DFT results

LiAu7(1 1 2) slab [I4/mmm] / r2SCAN meta-GGA / workfunction 4.68 eV
AcCuBi2 [I4/mmm], (103) surface / r²SCAN+rVV10 / workfunction 4.08 eV
BaAu3Ga4(1 0 2) slab [P4/mmm] / r2SCAN meta-GGA / workfunction 3.65 eV
CaAu(1 1 1) slab [Cmcm] / r2SCAN meta-GGA / workfunction 3.05 eV
Pd4Sb(0001) slab [R-3m] / r2SCAN meta-GGA / workfunction 4.81 eV
MgMo2Si2(3 0 1) slab [P4/mbm] / r2SCAN meta-GGA / workfunction 4.34 eV
Zn2GeTe4(0001) slab [P-3m1] / r²SCAN+rVV10 / workfunction 6.01 eV
LaB2C2(1 0 1) slab [P4/mbm] / r²SCAN+rVV10 / workfunction 2.67 eV